Computed values

Within HSE06 on r2SCAN geometries, the nearest metal to an H on metal at an O vacancy holding two H (charge +2) in amorphous In2O3 (remark: such values missed their lab check, which had only other elements; a learned potential made the glass) is found to have an average absolute ¹¹⁵In quadrupole coupling constant C_Q over 4 sites occupied by In of 247 MHz, a ¹¹⁵In nuclear quadrupole coupling constant C_Q (absolute value, minimum over 4 indium sites) of 88 MHz, a highest absolute value of C_Q(¹¹⁵In) across 4 sites occupied by indium of 355 MHz and a SD (1σ) of abs(C_Q) for ¹¹⁵In over 4 In sites of 113 MHz.

The nearest metal to an H on metal at an O vacancy holding one H (charge -1; with two electrons trapped on metals) in amorphous In-Ga-Zn-O (In:Ga:Zn = 2:1:2) was studied in HSE06 on r2SCAN geometries (remark: such values missed their lab check, which had only other elements; a learned potential made the glass; most sites may ionize in a larger cell; some sites aren't minima in HSE06; some sites include a lasting rearrangement of the glass; most sites are probably less stable than at charge +1), where its average absolute ¹¹⁵In quadrupole coupling constant C_Q over 5 sites occupied by In equals 309 MHz, its ¹¹⁵In nuclear quadrupole coupling constant C_Q (absolute value, minimum over 5 indium sites) equals 181 MHz, its highest absolute value of C_Q(¹¹⁵In) across 5 sites occupied by indium equals 523 MHz and its SD (1σ) of abs(C_Q) for ¹¹⁵In over 5 In sites equals 143 MHz.

A metal with a share of the trapped electrons at an O vacancy (charge 0) in amorphous In-Ga-Zn-O (In:Ga:Zn = 4:2:3) was studied in r²SCAN (remark: such values missed their lab check, which had only other elements; a learned potential made the glass; some sites may ionize in a larger cell; some sites include a lasting rearrangement of the glass), where its mean magnitude of the ¹¹⁵In quadrupolar coupling constant C_Q over the 7 sites coordinated by 5 O equals 171 MHz.

Within HSE06 on r2SCAN geometries, a metal with a share of the trapped electrons at interstitial H (charge -1; with two electrons trapped on metals) in a-InGaZnO4 (low density, 5.24 g/cc) (remark: such values missed their lab check, which had only other elements; a learned potential made the glass; some sites may ionize in a larger cell; some sites aren't minima in HSE06; most sites include a lasting rearrangement of the glass; most sites are probably less stable than at charge +1) is found to have an average absolute ¹¹⁵In quadrupole coupling constant C_Q over 35 sites occupied by In of 324 MHz, a ¹¹⁵In nuclear quadrupole coupling constant C_Q (absolute value, minimum over 35 indium sites) of 110 MHz, a highest absolute value of C_Q(¹¹⁵In) across 35 sites occupied by indium of 497 MHz, a SD (1σ) of abs(C_Q) for ¹¹⁵In over 35 In sites of 94 MHz, a mean magnitude of the ¹¹⁵In quadrupolar coupling constant C_Q over the 20 sites coordinated by 3 O of 341 MHz and a mean magnitude of the ¹¹⁵In quadrupolar coupling constant C_Q over the 13 sites coordinated by 4 O of 298 MHz.